Calculated properties

monoclinic hafnium oxide (space group P2<sub>1</sub>/c, no. 14), lanthanum–nitrogen complex (La<sub>Hf</sub>–N<sub>O</sub>), charge -1, spin 1/2, on the O site with 4 Hf at a mean 2.20 Å, about C1 symmetry, nucleus: Hf with 6 O at 2.05 to 2.24 Å and 1 N at 2.24 Å, 2.24 Å from the atom with the most spin; PBEsol on HSE06 geometries (remark: this charge is never the stable one); spin density integrated over the atom's Voronoi cell: -0.003 electrons